Calculated properties

crystal; case; theory; remark; result
gaseous YI2(OH); name: hydroxodiiodoyttrium; ωB97M-V without VV10//ωB97X-D3(BJ); not checked against measurements; mean static electronic polarizability 17.0 Å³
a stack of α-In2Se3-type Ga2Se3 (fourfold side down), α-In2Se3-type Ga2Se3 (fourfold side down) and α-In2Se3-type Ga2Se3 (fourfold side up) (bottom to top) in AbBcA BcCaB CbAaC stacking; sites lettered from the bottom, anions in capitals; rev-vdW-DF2; "not checked against measurements; rough, as the gap is nearly or fully closed"; "spacing between the facing atomic planes of layers 1 and 2 (from the bottom) 3.106 Å; spacing between the facing atomic planes of layers 2 and 3 (from the bottom) 3.098 Å"
4H-SiC; Pt_i defect, net spin moment: 0 μB for charge +2, 1 μB for charge +1; HISS; such barriers missed their lab check, and real ones can be far lower; Marcus capture barrier (hole capture at charge +1) 0.04 eV
two-atom system of uncharged V and Hf in free space; b = 0 trajectory on the lowest electronic state found, as a function of relative translational energy; scalar-relativistic r2SCAN; "not checked against measurements; r2SCAN's free V atom has a configuration that isn't the lowest in CCSD(T); lacks spin-orbit coupling, which matters here"; "distance of closest approach (at 1 eV) 1.672 Å; distance of closest approach (at 3 eV) 1.598 Å; distance of closest approach (at 10 eV) 1.455 Å; distance of closest approach (at 30 eV) 1.272 Å; distance of closest approach (at 100 eV) 1.041 Å"
gas-phase reaction SnH3(OMe) → SnH4 + HCHO; -; transition-state theory on PBE0-D3(BJ); not checked against measurements; "log10 of the high-pressure rate constant in s⁻¹ (200 °C) -11.5; log10 of the high-pressure rate constant in s⁻¹ (300 °C) -7.2; log10 of the high-pressure rate constant in s⁻¹ (400 °C) -4.2"
the reaction N2H4* → NH2NH* + H* on Mo(110) precovered with 8.9 Cl per nm²; 1.12 nm² cell; r2SCAN+rVV10//rev-vdW-DF2; "the same calculation in rev-vdW-DF2 missed its lab check on clean surfaces' barriers; the barrier may be too high, as the path starts above the reactants' lowest state; the layer rearranges into a higher form than its reference, and a lower one may exist"; "energy of the transition state relative to the gas-phase reactant 0.45 eV; energy of the transition state less that on the clean surface, both relative to the gas 1.74 eV"
amorphous In-Zn oxide (In:Zn = 1:5); "Zn atom (bonded to 4 O; 2.50 Å from the defect) at interstitial H (charge +1; as a hydroxyl; nearest metals Zn at 2.5 Å, Zn at 2.5 Å, Zn at 2.6 Å, Zn at 2.7 Å and Zn at 2.8 Å)"; DFT (r2SCAN); "not checked against measurements; a learned potential made the glass; includes a lasting rearrangement of the glass; without the cell's charged background, about 0.2 eV higher per unit of positive charge; with the core hole its sign may differ"; "initial-state Zn 1s binding-energy shift (relative to its element's mean in the defect-free film) 0.03 eV; initial-state Zn 1s binding-energy shift (relative to the same atom without the defect) 0.11 eV"
adsorbed SiC on Al-terminated Al3Ta(110); -; rev-vdW-DF2; -; "net Bader charge on the adsorbate -2.46 e; work function change on adsorption (one adsorbate per 1.4 nm²) 0.37 eV; highest harmonic wavenumber of the adsorbate 809 cm-1"